Relaxed structures from a DFT study of an In vacancy near the interface of pseudomorphic In0.5Ga0.5As on InP(001)

They can include metastable forms and reference structures, such as a clean host or a free molecule. Learned potentials proposed many of the starting structures, and made any amorphous part.

A periodic cell (As56Ga24In71P40, charge -2, net moment 1 μB), relaxed in r2SCAN:
191
Lattice="11.8138 0 0 0 11.8138 0 0 0 35.5036" pbc="T T T"
As 4.362 1.566 0.745
As 10.268 1.565 0.747
As 1.522 4.331 0.745
As 7.43 4.332 0.746
As 4.362 7.474 0.745
As 10.268 7.472 0.744
As 1.52 10.237 0.748
As 7.427 10.238 0.744
Ga 2.944 2.95 2.216
Ga 8.851 2.951 2.217
In 5.898 5.904 2.178
In 11.804 5.904 2.178
Ga 2.944 8.857 2.217
Ga 8.849 8.856 2.215
In 5.897 11.811 2.178
In 11.804 11.811 2.181
As 1.593 1.456 3.673
As 7.5 1.456 3.673
As 4.297 4.446 3.672
As 10.204 4.446 3.674
As 1.593 7.362 3.673
As 7.5 7.362 3.674
As 4.297 10.353 3.673
As 10.202 10.351 3.672
In 5.9 2.953 5.125
In 11.807 2.953 5.125
In 5.901 8.86 5.125
In 11.807 8.859 5.124
Ga 2.947 5.905 5.152
Ga 8.854 5.906 5.153
Ga 2.947 11.812 5.152
Ga 8.853 11.812 5.152
As 4.313 1.477 6.611
As 10.22 1.476 6.61
As 1.583 4.428 6.611
As 7.489 4.428 6.611
As 4.313 7.383 6.611
As 10.22 7.384 6.611
As 1.582 10.335 6.611
As 7.489 10.335 6.611
In 5.903 0.001 8.092
In 11.81 0.001 8.091
Ga 2.95 2.954 8.074
Ga 8.857 2.954 8.074
In 5.904 5.908 8.092
In 11.81 5.908 8.091
Ga 2.95 8.861 8.073
Ga 8.857 8.861 8.074
As 1.593 1.486 9.549
As 7.5 1.486 9.55
As 4.308 4.422 9.549
As 10.215 4.422 9.549
As 1.594 7.393 9.549
As 4.309 10.329 9.549
As 10.215 10.329 9.549
As 7.501 7.394 9.55
Ga 2.953 0.002 11.014
Ga 8.859 0.002 11.015
In 0 2.956 11.037
In 5.906 2.957 11.036
Ga 2.953 5.909 11.014
Ga 8.86 5.91 11.015
In -0.001 8.863 11.036
In 5.907 8.864 11.037
As 4.319 1.461 12.488
As 10.225 1.461 12.488
As 1.589 4.452 12.489
As 7.496 4.452 12.488
As 4.319 7.368 12.488
As 10.226 7.368 12.49
As 1.588 10.358 12.488
As 7.496 10.359 12.49
Ga 2.956 2.958 13.936
Ga 8.862 2.958 13.935
Ga 2.956 8.865 13.935
Ga 8.864 8.866 13.938
In 0.001 0.003 14.002
In 5.908 0.006 14.005
In 0.004 5.911 14.005
In 5.911 5.913 14.003
As 1.603 1.516 15.425
As 7.511 1.52 15.427
As 4.31 4.399 15.425
As 10.215 4.398 15.426
As 1.606 7.425 15.427
As 7.512 7.426 15.427
As 4.307 10.305 15.426
As 10.217 10.307 15.43
Ga 2.954 0.004 16.869
Ga 8.862 0.007 16.873
In 0.002 2.955 16.95
Ga 2.964 5.916 16.87
Ga 8.868 5.916 16.871
In 5.915 2.966 16.953
In 0.007 8.865 16.956
In 5.913 8.869 16.953
As 4.369 1.378 18.346
As 1.547 4.541 18.346
As 10.271 1.381 18.357
As 7.457 4.548 18.357
As 4.375 7.287 18.358
As 10.274 7.29 18.357
As 1.553 10.444 18.36
As 7.457 10.446 18.357
In 2.962 2.963 19.92
In 8.869 2.971 19.941
In 2.973 8.87 19.945
In 5.912 0.011 19.984
In 0.012 5.916 19.983
In 5.935 5.938 20
In 8.866 8.868 19.951
In 11.799 11.799 19.988
P 1.473 1.503 21.394
P 7.386 1.51 21.413
P 4.447 4.42 21.403
P 10.339 4.44 21.423
P 1.475 7.423 21.416
P 7.394 7.425 21.449
P 4.476 10.306 21.431
P 10.342 10.315 21.438
In 0.001 2.965 22.902
In 5.924 2.977 22.924
In 2.975 5.931 22.883
In 8.772 11.746 22.938
In 2.962 11.812 22.862
In 8.948 6.006 22.977
In 11.735 8.772 22.979
In 6.016 8.945 23.023
P 4.427 1.476 24.345
P 10.315 1.476 24.32
P 1.488 4.447 24.345
P 1.478 10.329 24.319
P 7.397 4.474 24.358
P 4.459 7.391 24.358
P 10.197 7.548 24.541
P 7.569 10.23 24.546
In 11.742 5.961 25.725
In 5.958 11.751 25.731
In 11.807 0 25.769
In 2.962 2.966 25.815
In 8.862 2.967 25.82
In 2.961 8.868 25.818
In 6.002 6.006 25.901
P 7.565 7.573 27.122
P 1.466 1.475 27.28
P 7.348 1.481 27.266
P 4.446 4.453 27.273
P 10.333 4.457 27.284
P 1.468 7.357 27.261
P 4.451 10.339 27.284
P 10.361 10.376 27.302
In 5.893 2.959 28.743
In 11.786 2.96 28.729
In 2.949 5.902 28.741
In 8.755 5.971 28.651
In 5.964 8.762 28.651
In 11.783 8.805 28.719
In 2.952 11.793 28.73
In 8.797 11.798 28.726
P 4.407 1.478 30.229
P 10.309 1.468 30.212
P 1.468 4.414 30.229
P 7.385 4.428 30.22
P 4.42 7.396 30.219
P 10.296 7.361 30.218
P 1.453 10.315 30.208
P 7.35 10.302 30.218
In 2.94 2.949 31.713
In 8.84 2.949 31.697
In 5.892 5.902 31.658
In 11.79 5.902 31.662
In 2.938 8.849 31.695
In 8.851 8.86 31.692
In 5.893 11.798 31.663
In 11.795 11.804 31.659
P 1.452 1.443 33.181
P 7.362 1.445 33.181
P 10.329 4.442 33.182
P 4.425 4.45 33.186
P 1.454 7.353 33.181
P 7.366 7.357 33.178
P 4.415 10.354 33.181
P 10.33 10.355 33.184
In 5.896 2.948 34.626
In 11.8 2.947 34.627
In 5.894 8.854 34.621
In 11.802 8.855 34.625
In 2.94 5.904 34.677
In 8.845 5.903 34.673
In 2.939 11.808 34.679
In 8.847 11.81 34.677

A periodic cell (As56Ga24In71P40, charge -2, net moment 1 μB), relaxed in r2SCAN:
191
Lattice="11.8138 0 0 0 11.8138 0 0 0 35.5036" pbc="T T T"
As 4.382 1.61 0.726
As 10.284 1.609 0.735
As 1.542 4.38 0.722
As 7.446 4.376 0.738
As 4.377 7.513 0.734
As 10.297 7.521 0.732
As 1.534 10.279 0.736
As 7.441 10.293 0.721
In 5.902 0.03 2.171
In 11.81 0.029 2.18
Ga 2.95 2.981 2.203
Ga 8.861 2.984 2.216
In 0.002 5.934 2.17
In 5.907 5.939 2.182
Ga 2.953 8.889 2.214
Ga 8.854 8.892 2.201
As 1.606 1.483 3.666
As 7.51 1.48 3.666
As 4.306 4.468 3.664
As 10.218 4.472 3.668
As 1.604 7.387 3.667
As 7.514 7.393 3.668
As 4.309 10.378 3.668
As 10.21 10.375 3.666
Ga 2.944 0.009 5.149
In 5.902 2.966 5.126
In 11.807 2.961 5.125
Ga 8.852 5.917 5.149
In 5.9 8.87 5.125
In 11.808 8.872 5.125
Ga 8.857 0.013 5.152
Ga 2.952 5.919 5.151
As 4.317 1.479 6.608
As 10.225 1.48 6.613
As 1.587 4.434 6.607
As 7.495 4.434 6.612
As 4.318 7.388 6.613
As 10.224 7.386 6.609
As 1.587 10.34 6.612
As 7.494 10.341 6.609
Ga 2.948 2.948 8.075
Ga 8.849 2.943 8.078
In 5.897 5.899 8.095
In 11.806 5.9 8.095
Ga 2.941 8.85 8.078
Ga 8.854 8.855 8.076
In 5.899 11.808 8.097
In 11.804 11.804 8.096
As 1.593 1.472 9.552
As 7.5 1.469 9.56
As 4.308 4.406 9.557
As 10.214 4.405 9.553
As 1.592 7.375 9.56
As 7.498 7.379 9.553
As 4.307 10.312 9.554
As 10.214 10.312 9.559
In 5.896 2.928 11.046
In 11.806 2.93 11.044
Ga 2.941 5.878 11.025
Ga 8.852 5.885 11.018
In 5.899 8.839 11.046
In 11.8 8.83 11.047
Ga 2.946 11.792 11.019
Ga 8.848 11.786 11.027
As 4.314 1.427 12.502
As 10.222 1.427 12.499
As 1.584 4.413 12.506
As 7.492 4.42 12.496
As 4.313 7.334 12.498
As 10.216 7.328 12.504
As 1.583 10.325 12.492
As 7.491 10.32 12.509
Ga 8.855 2.92 13.946
Ga 2.942 8.824 13.942
Ga 2.943 2.909 13.953
In 5.903 5.873 14.013
In 11.796 5.858 14.018
Ga 8.85 8.814 13.957
In 5.895 11.774 14.019
In 11.805 11.77 14.012
As 1.599 1.455 15.447
As 7.508 1.472 15.436
As 4.304 4.353 15.435
As 1.582 7.382 15.428
As 4.297 10.254 15.445
As 10.214 10.25 15.443
As 10.211 4.336 15.458
As 7.502 7.37 15.457
Ga 2.936 5.865 16.86
Ga 8.865 5.857 16.899
Ga 2.939 11.751 16.898
Ga 8.859 11.767 16.876
In 5.911 2.915 16.959
In 11.797 2.861 16.983
In 5.888 8.807 16.977
In 11.808 8.807 16.981
As 1.545 4.466 18.338
As 4.372 1.318 18.362
As 10.278 1.259 18.408
As 7.468 4.462 18.384
As 4.316 7.239 18.367
As 10.263 7.236 18.391
As 1.541 10.377 18.409
As 7.448 10.399 18.36
In 2.949 2.89 19.921
In 5.899 5.872 19.948
In 8.895 2.879 19.97
In 0.014 5.822 19.978
In 2.927 8.795 20.014
In 8.851 8.844 19.966
In 5.912 11.767 19.997
In 11.775 11.656 20.091
P 1.468 1.434 21.417
P 4.473 4.334 21.389
P 10.315 4.39 21.425
P 7.341 7.369 21.379
P 7.41 1.398 21.475
P 1.409 7.34 21.469
P 4.452 10.287 21.476
P 10.4 10.072 21.598
In 2.972 5.841 22.815
In 0.014 2.953 22.868
In 5.991 2.969 22.934
In 5.951 8.797 22.934
In 8.938 11.695 22.913
In 2.906 11.752 22.933
In 9.15 6.264 22.952
In 11.51 8.205 23.306
P 7.505 4.574 24.236
P 4.465 1.447 24.334
P 10.327 1.484 24.345
P 1.499 4.424 24.337
P 4.386 7.381 24.348
P 1.354 10.199 24.265
P 7.485 10.232 24.569
In 0.071 6.284 25.498
In 5.993 5.972 25.721
In 11.793 11.744 25.727
In 2.983 2.958 25.784
In 8.895 3.085 25.756
In 2.926 8.931 25.802
P 8.859 8.895 25.779
In 5.938 0.049 25.87
P 10.438 4.662 27.077
P 7.495 7.664 27.134
P 1.422 1.485 27.231
P 4.475 4.514 27.241
P 10.102 10.258 27.151
P 7.416 1.594 27.261
P 1.524 7.432 27.315
P 4.409 10.412 27.29
In 11.8 3.097 28.61
In 8.934 6.031 28.607
In 2.917 0.077 28.739
In 8.829 0.067 28.723
In 5.916 3.04 28.73
In 11.758 8.876 28.666
In 5.926 8.975 28.726
In 2.998 5.965 28.751
P 10.353 1.577 30.134
P 7.432 4.557 30.131
P 4.426 1.554 30.204
P 1.49 4.47 30.19
P 4.483 7.461 30.206
P 10.324 7.45 30.223
P 1.418 10.384 30.163
P 7.391 10.411 30.246
In 11.801 0.086 31.632
In 8.868 3.036 31.634
In 2.937 8.921 31.648
In 5.894 0.076 31.683
In 2.951 3.012 31.701
In 0.013 5.954 31.651
In 5.948 5.973 31.659
In 8.864 8.925 31.72
P 7.395 1.542 33.141
P 1.483 7.418 33.148
P 1.471 1.504 33.163
P 4.455 4.513 33.151
P 10.346 4.5 33.153
P 7.394 7.417 33.188
P 4.415 10.409 33.153
P 10.354 10.435 33.163
In 5.911 3.006 34.615
In 11.811 3.001 34.618
In 0.004 8.909 34.605
In 5.894 8.914 34.617
In 2.947 0.044 34.675
In 8.851 0.064 34.659
In 8.876 5.948 34.681
In 2.958 5.956 34.657

A periodic cell (As56Ga24In71P40, charge +2, net moment 1 μB), relaxed in r2SCAN:
191
Lattice="11.8138 0 0 0 11.8138 0 0 0 35.5036" pbc="T T T"
As 4.356 1.612 0.724
As 10.262 1.613 0.741
As 1.518 4.378 0.727
As 7.422 4.378 0.743
As 4.354 7.518 0.741
As 10.265 7.521 0.725
As 1.513 10.283 0.743
As 7.417 10.292 0.723
In 5.886 0.04 2.175
In 11.792 0.037 2.183
Ga 2.936 2.989 2.21
Ga 8.842 2.989 2.222
In 5.889 5.946 2.183
In 11.797 5.946 2.171
Ga 2.934 8.895 2.222
Ga 8.839 8.899 2.205
As 1.595 1.483 3.664
As 7.499 1.481 3.667
As 4.295 4.473 3.664
As 10.206 4.478 3.664
As 1.592 7.387 3.667
As 7.503 7.394 3.663
As 4.297 10.383 3.665
As 10.199 10.379 3.663
In 5.896 2.975 5.123
In 11.805 2.975 5.122
In 5.898 8.883 5.123
In 11.801 8.881 5.122
Ga 2.945 0.02 5.155
Ga 8.85 0.018 5.155
Ga 2.944 5.924 5.155
Ga 8.853 5.929 5.153
As 4.321 1.488 6.608
As 10.228 1.486 6.606
As 1.591 4.433 6.609
As 7.498 4.435 6.606
As 4.322 7.394 6.606
As 10.228 7.395 6.608
As 1.589 10.34 6.607
As 7.497 10.34 6.61
In -0.001 0.001 8.091
In 5.906 0.003 8.09
Ga 2.955 2.954 8.081
Ga 8.862 2.954 8.079
In 0 5.91 8.089
In 5.908 5.91 8.091
Ga 2.955 8.861 8.079
Ga 8.862 8.861 8.082
As 1.609 1.469 9.553
As 7.515 1.469 9.553
As 4.324 4.414 9.553
As 10.231 4.414 9.551
As 1.608 7.375 9.553
As 7.516 7.376 9.554
As 4.324 10.321 9.552
As 10.231 10.319 9.556
In 0.01 2.937 11.034
In 5.916 2.936 11.037
Ga 2.965 5.889 11.024
Ga 8.873 5.888 11.025
In 0.01 8.84 11.039
In 5.919 8.846 11.035
Ga 2.965 11.796 11.025
Ga 8.87 11.795 11.026
As 4.34 1.433 12.501
As 10.247 1.435 12.495
As 1.61 4.411 12.499
As 7.519 4.412 12.497
As 4.341 7.343 12.494
As 10.25 7.334 12.505
As 1.611 10.319 12.497
As 7.517 10.319 12.503
Ga 2.971 2.916 13.95
Ga 8.881 2.916 13.946
Ga 2.977 8.826 13.944
In 0.02 5.861 14.012
In 5.928 5.875 13.995
Ga 8.885 8.823 13.951
In 0.019 11.779 13.998
In 5.925 11.779 14.009
As 1.628 1.455 15.444
As 7.541 1.462 15.445
As 4.339 4.357 15.435
As 1.633 7.37 15.436
As 7.538 7.362 15.442
As 4.332 10.261 15.447
As 10.245 10.264 15.442
As 10.246 4.333 15.453
In 5.933 2.907 16.945
Ga 8.894 5.849 16.875
Ga 2.984 5.857 16.87
In 0.042 8.819 16.948
In 5.942 8.813 16.948
Ga 2.974 11.761 16.889
Ga 8.889 11.761 16.883
In 0.018 2.867 16.971
As 1.575 4.466 18.347
As 10.331 1.244 18.417
As 4.404 1.318 18.366
As 7.501 4.455 18.379
As 4.391 7.244 18.367
As 10.3 7.241 18.354
As 1.583 10.373 18.401
As 7.484 10.386 18.38
In 8.888 2.828 19.927
In 2.972 2.882 19.912
In 5.934 5.85 19.945
In 0.071 5.894 19.936
In 8.935 8.838 19.933
In 3.007 8.815 19.976
In 5.939 11.764 19.99
In 0.011 11.636 20.089
P 1.487 1.428 21.418
P 4.495 4.328 21.39
P 10.428 4.332 21.367
P 1.502 7.357 21.434
P 7.396 7.409 21.419
P 7.436 1.381 21.491
P 4.511 10.27 21.486
P 10.419 10.068 21.612
In 8.712 5.649 22.624
In 3.001 5.831 22.818
In 0.056 2.897 22.93
In 5.92 2.875 22.917
In 2.935 11.737 22.895
In 5.962 8.814 23.021
In 8.935 11.671 22.951
In 11.755 8.407 23.229
P 1.491 4.449 24.327
P 1.404 10.264 24.339
P 4.411 1.433 24.367
P 10.315 1.473 24.361
P 7.375 4.448 24.373
P 4.37 7.384 24.361
P 7.473 10.248 24.615
In 11.76 6.241 25.401
In 2.943 2.975 25.82
In 8.903 3.012 25.842
In 5.931 6.022 25.805
In 11.747 11.751 25.791
In 5.898 0.049 25.909
In 2.931 8.917 25.858
P 8.801 8.905 25.862
P 10.39 4.676 27.073
P 1.39 1.494 27.249
P 1.39 7.416 27.212
P 7.444 7.679 27.199
P 10.054 10.264 27.187
P 7.362 1.587 27.298
P 4.434 4.516 27.261
P 4.374 10.417 27.322
In 11.768 3.107 28.636
In 2.891 5.968 28.711
In 8.896 6.03 28.652
In 11.715 8.867 28.686
In 2.877 0.084 28.777
In 8.772 0.068 28.773
In 5.871 3.047 28.775
In 5.865 8.986 28.792
P 10.311 1.589 30.135
P 7.391 4.56 30.149
P 4.386 1.556 30.222
P 1.444 4.481 30.193
P 4.383 7.45 30.183
P 10.29 7.451 30.238
P 1.374 10.375 30.164
P 7.351 10.407 30.277
In 11.762 0.09 31.642
In 5.854 0.082 31.712
In 2.911 3.02 31.718
In 8.832 3.041 31.663
In 5.88 5.983 31.658
In 11.788 5.957 31.677
In 2.889 8.923 31.676
In 8.83 8.921 31.751
P 1.434 1.506 33.161
P 7.361 1.543 33.154
P 4.416 4.518 33.156
P 10.313 4.502 33.164
P 1.444 7.417 33.164
P 7.341 7.414 33.182
P 4.377 10.407 33.159
P 10.321 10.441 33.167
In 5.881 3.018 34.626
In 11.782 3.002 34.627
In 5.862 8.917 34.627
In 11.789 8.923 34.621
In 2.912 0.049 34.681
In 8.828 0.07 34.675
In 2.932 5.963 34.676
In 8.832 5.951 34.682

A periodic cell (As56Ga24In71P40, charge +3), relaxed in HSE06:
191
Lattice="11.8138 0 0 0 11.8138 0 0 0 35.5036" pbc="T T T"
As 4.359 1.583 0.741
As 1.514 4.361 0.738
As 10.271 7.486 0.746
As 7.413 10.276 0.738
As 10.266 1.585 0.752
As 7.421 4.361 0.753
As 4.358 7.491 0.752
As 1.513 10.267 0.753
In 5.888 0.02 2.2
In 11.795 0.017 2.203
Ga 2.938 2.97 2.224
Ga 8.845 2.97 2.236
In 5.892 5.926 2.203
In 11.801 5.921 2.2
Ga 2.937 8.877 2.235
Ga 8.842 8.879 2.22
As 1.587 1.474 3.671
As 7.492 1.473 3.674
As 4.296 4.457 3.67
As 10.206 4.458 3.674
As 1.586 7.379 3.675
As 7.495 7.384 3.671
As 4.298 10.366 3.674
As 10.201 10.363 3.67
In 5.895 2.965 5.13
In 11.804 2.963 5.13
In 5.897 8.872 5.13
In 11.801 8.871 5.128
Ga 2.943 0.011 5.154
Ga 8.848 0.009 5.154
Ga 2.944 5.915 5.154
Ga 8.851 5.919 5.153
As 4.316 1.483 6.608
As 10.223 1.482 6.606
As 1.579 4.434 6.608
As 7.486 4.435 6.607
As 4.317 7.389 6.606
As 10.224 7.39 6.608
As 1.578 10.341 6.607
As 7.486 10.341 6.609
In 5.902 0.004 8.08
In 11.809 0.004 8.079
Ga 2.949 2.956 8.065
Ga 8.856 2.955 8.063
In 5.902 5.911 8.079
In 11.809 5.911 8.079
Ga 2.95 8.863 8.063
Ga 8.856 8.863 8.064
As 1.592 1.481 9.543
As 7.5 1.48 9.544
As 4.315 4.423 9.543
As 10.223 4.422 9.542
As 1.593 7.387 9.543
As 7.5 7.388 9.543
As 4.316 10.329 9.543
As 10.222 10.329 9.543
In 0.002 2.952 11.008
In 5.907 2.95 11.007
Ga 2.954 5.902 10.994
Ga 8.861 5.901 10.992
In 0.003 8.858 11.007
In 5.911 8.859 11.009
Ga 2.955 11.81 10.992
Ga 8.862 11.807 10.995
As 4.328 1.456 12.479
As 10.236 1.455 12.477
As 1.593 4.433 12.484
As 7.497 4.434 12.479
As 4.329 7.363 12.477
As 10.236 7.361 12.476
As 1.591 10.342 12.479
As 7.5 10.34 12.486
Ga 2.962 2.94 13.91
Ga 8.865 2.938 13.9
Ga 8.873 8.844 13.907
Ga 2.965 8.853 13.901
In 0.005 5.898 13.957
In 5.91 5.895 13.956
In 0.009 11.807 13.958
In 5.911 11.806 13.96
As 1.614 1.484 15.423
As 7.513 1.493 15.418
As 4.325 4.385 15.421
As 10.226 4.382 15.409
As 1.613 7.398 15.409
As 7.515 7.389 15.416
As 4.317 10.299 15.418
As 10.234 10.293 15.415
Ga 2.961 5.889 16.823
Ga 8.861 5.868 16.825
Ga 2.972 11.8 16.848
Ga 8.866 11.789 16.821
In 0.017 2.943 16.887
In 5.918 2.934 16.907
In 0.037 8.86 16.89
In 5.928 8.855 16.883
As 10.293 1.355 18.325
As 1.564 4.499 18.341
As 4.388 7.277 18.326
As 10.292 7.271 18.302
As 7.451 10.425 18.347
As 4.39 1.36 18.363
As 7.47 4.485 18.373
As 1.575 10.405 18.377
In 8.885 8.828 19.822
In 0.023 0.006 19.916
In 2.971 2.932 19.888
In 8.859 2.859 19.89
In 0.005 5.896 19.872
In 5.894 5.879 19.907
In 3.041 8.857 19.899
In 5.924 11.794 19.957
P 1.494 1.473 21.413
P 4.46 4.382 21.411
P 10.405 4.356 21.372
P 1.516 7.336 21.378
P 7.381 7.431 21.386
P 10.309 10.303 21.392
P 7.402 1.425 21.479
P 4.508 10.292 21.48
In 8.589 5.59 22.538
In 0.315 9.129 22.597
In 3.002 0.014 22.867
In 0.011 2.891 22.904
In 5.9 2.911 22.905
In 3.019 5.892 22.866
In 5.979 8.84 22.989
In 8.879 11.743 22.954
P 1.521 4.398 24.319
P 4.467 1.433 24.391
P 10.325 1.461 24.37
P 7.381 4.434 24.39
P 4.434 7.383 24.368
P 1.497 10.364 24.4
P 7.507 10.224 24.614
In 8.861 2.93 25.835
In 5.962 6 25.841
In 2.983 8.861 25.838
P 8.851 8.878 25.846
In 11.723 11.764 25.847
In 2.993 2.916 25.86
In 5.917 11.806 25.932
In 0.302 5.613 26.119
P 7.495 7.66 27.193
P 10.066 10.231 27.197
P 1.409 1.465 27.285
P 7.351 1.538 27.326
P 10.284 4.447 27.314
P 4.448 4.5 27.282
P 1.465 7.443 27.318
P 4.375 10.371 27.329
In 2.896 0.039 28.813
In 8.764 0.022 28.807
In 11.792 2.944 28.823
In 5.871 3.014 28.811
In 2.969 5.931 28.825
In 8.861 6.03 28.765
In 11.693 8.864 28.766
In 5.892 8.959 28.804
P 4.392 1.521 30.239
P 10.29 1.478 30.229
P 1.463 4.446 30.234
P 7.377 4.516 30.193
P 4.437 7.436 30.229
P 1.392 10.345 30.194
P 10.303 7.423 30.287
P 7.353 10.369 30.299
In 11.778 0.017 31.728
In 5.859 0.051 31.747
In 8.83 3.004 31.722
In 5.894 5.945 31.728
In 11.804 5.919 31.735
In 2.906 8.893 31.721
In 2.93 2.979 31.768
In 8.828 8.896 31.802
P 1.444 1.475 33.186
P 7.358 1.508 33.178
P 4.418 4.482 33.186
P 10.317 4.467 33.184
P 1.459 7.391 33.184
P 7.351 7.388 33.213
P 4.385 10.381 33.178
P 10.32 10.388 33.213
In 2.922 0.022 34.714
In 8.831 0.043 34.711
In 5.886 2.986 34.664
In 11.789 2.971 34.66
In 2.938 5.934 34.709
In 8.842 5.923 34.717
In 5.866 8.892 34.661
In 11.799 8.881 34.667

A periodic cell (As56Ga24In71P40, charge +1), relaxed in HSE06:
191
Lattice="11.8138 0 0 0 11.8138 0 0 0 35.5036" pbc="T T T"
As 4.35 1.516 0.715
As 10.253 1.523 0.715
As 1.498 4.305 0.721
As 7.404 4.282 0.706
As 4.346 7.432 0.72
As 10.255 7.427 0.715
As 1.504 10.209 0.711
As 7.405 10.209 0.719
Ga 2.935 2.922 2.199
Ga 8.84 2.92 2.202
In 5.888 5.866 2.163
In 11.793 5.879 2.177
Ga 2.931 8.831 2.203
Ga 8.837 8.826 2.2
In 5.889 11.783 2.177
In 11.797 11.783 2.168
As 1.578 1.436 3.654
As 7.485 1.436 3.658
As 4.29 4.418 3.654
As 10.195 4.418 3.655
As 1.578 7.344 3.659
As 7.482 7.335 3.651
As 4.289 10.325 3.656
As 10.197 10.325 3.651
In 5.897 2.939 5.121
In 11.804 2.938 5.119
Ga 2.943 5.89 5.144
Ga 8.848 5.889 5.144
In 5.896 8.841 5.117
In 11.802 8.847 5.121
Ga 2.942 11.797 5.144
Ga 8.851 11.796 5.143
As 4.312 1.466 6.604
As 10.219 1.466 6.603
As 1.573 4.419 6.604
As 7.48 4.419 6.606
As 4.312 7.373 6.604
As 10.218 7.373 6.602
As 1.574 10.327 6.605
As 7.48 10.324 6.601
In 0 0.002 8.088
In 5.907 0 8.087
Ga 2.951 2.953 8.071
Ga 8.858 2.952 8.073
In 5.906 5.908 8.089
In 11.812 5.908 8.088
Ga 2.952 8.859 8.073
Ga 8.858 8.859 8.07
As 1.591 1.49 9.554
As 7.497 1.489 9.555
As 4.314 4.428 9.552
As 10.22 4.43 9.554
As 1.59 7.396 9.555
As 7.497 7.397 9.553
As 4.315 10.335 9.554
As 10.221 10.335 9.55
Ga 2.961 0.016 11.018
Ga 8.869 0.014 11.018
In 0.009 2.971 11.035
In 5.914 2.971 11.036
Ga 2.961 5.921 11.018
Ga 8.867 5.924 11.02
In 0.007 8.879 11.035
In 5.917 8.877 11.037
As 4.329 1.485 12.504
As 10.239 1.483 12.501
As 1.593 4.465 12.505
As 7.497 4.469 12.505
As 4.332 7.389 12.502
As 10.235 7.395 12.504
As 1.592 10.374 12.503
As 7.504 10.371 12.505
Ga 8.877 2.985 13.941
Ga 2.971 8.891 13.942
In 0.02 0.036 14.005
In 5.927 0.033 13.999
Ga 2.97 2.984 13.952
In 0.017 5.942 13.999
In 5.923 5.941 14.009
Ga 8.879 8.894 13.956
As 7.522 1.545 15.446
As 10.233 4.438 15.443
As 1.616 7.45 15.447
As 4.33 10.343 15.444
As 1.615 1.543 15.46
As 4.324 4.437 15.459
As 7.519 7.453 15.461
As 10.24 10.352 15.462
Ga 2.99 0.041 16.887
Ga 8.887 0.059 16.891
Ga 8.885 5.945 16.885
Ga 2.972 5.955 16.891
In 0.023 3.01 16.952
In 5.935 2.996 16.953
In 0.04 8.911 16.954
In 5.926 8.914 16.959
As 4.4 1.428 18.395
As 10.287 1.465 18.399
As 1.557 4.582 18.399
As 7.473 4.568 18.393
As 4.388 7.34 18.395
As 10.308 7.335 18.374
As 1.597 10.47 18.397
As 7.464 10.503 18.387
In 0.054 0.081 19.945
In 2.996 3.018 19.938
In 8.887 8.914 19.906
In 5.958 0.084 20.015
In 8.888 3.036 19.991
In 0.028 5.98 20.002
In 5.931 5.954 19.984
In 3.014 8.917 19.985
P 1.508 1.568 21.435
P 7.414 7.462 21.423
P 10.383 10.39 21.374
P 7.4 1.591 21.519
P 4.473 4.465 21.465
P 10.341 4.545 21.506
P 1.509 7.457 21.483
P 4.542 10.361 21.493
In 3.027 0.081 22.863
In 8.952 0.06 22.862
In 0.036 3.048 22.903
In 3.019 5.966 22.937
In 0.033 8.984 22.888
In 5.952 3.097 23.032
In 8.825 6.027 22.985
In 6.001 8.866 22.993
P 10.353 1.573 24.348
P 1.537 10.421 24.329
P 4.506 1.486 24.4
P 1.475 4.526 24.395
P 4.518 7.403 24.453
P 10.26 7.676 24.464
P 7.67 10.274 24.465
P 7.348 4.66 24.566
In 0.009 0.048 25.746
In 2.962 2.976 25.828
In 8.822 3 25.81
In 2.97 8.907 25.788
P 8.915 8.923 25.796
In 11.783 6.025 25.852
In 5.976 11.757 25.86
In 5.991 6.221 26.252
P 10.253 10.251 27.028
P 1.485 1.447 27.276
P 7.397 1.48 27.289
P 4.425 4.441 27.308
P 10.339 4.447 27.268
P 1.522 7.399 27.286
P 4.499 10.26 27.294
In 5.955 8.448 28.47
In 5.845 2.9 28.739
In 11.754 8.819 28.652
In 2.966 11.743 28.736
In 8.789 11.681 28.687
In 11.797 2.89 28.752
In 2.913 5.837 28.799
In 8.955 5.684 28.955
P 7.31 10.105 30.042
P 10.28 1.377 30.148
P 4.401 1.418 30.22
P 1.428 4.359 30.239
P 4.399 7.338 30.207
P 10.3 7.39 30.201
P 1.411 10.287 30.153
P 7.306 4.344 30.264
In 5.889 11.659 31.577
In 8.834 2.835 31.71
In 2.928 2.891 31.723
In 5.844 5.884 31.711
In 11.779 5.856 31.692
In 2.903 8.818 31.666
In 8.792 8.836 31.699
In 11.78 11.767 31.658
P 7.327 1.334 33.114
P 10.293 4.384 33.144
P 4.396 10.296 33.13
P 10.304 10.311 33.142
P 1.433 1.4 33.159
P 4.401 4.391 33.176
P 1.439 7.325 33.151
P 7.352 7.32 33.17
In 5.887 2.872 34.599
In 11.786 2.91 34.621
In 5.869 8.819 34.62
In 11.778 8.82 34.617
In 2.921 5.865 34.673
In 8.829 5.853 34.672
In 2.934 11.765 34.658
In 8.833 11.762 34.668
